Simulation summary

Compound	Symmetry	Case	measured	Functional	Result
CrMo3C2N2	P-3m1	(11-20) surface, 4.2 Å film	-	PBEsol	N(E) within ~0.2 eV of EF 0.726 states/eV per atom; spin polarization near the Fermi level 4.45 %; maximum site-projected spin moment 0.424 μ_B
B4 magnesium selenide(10-10) surface	-	t_film = 7.3 Å	-	r2SCAN+D3(BJ)	electron affinity (EA) 3.23 eV
wurtzite aluminum nitride	-	-	bulk modulus = 208 GPa (wurtzite)	r2SCAN	bulk modulus B 211 GPa
L12 MnPt3	Pm-3m	(111) surface, 4.4 Å film	-	PBE	magnetic moment 1.12 μB/atom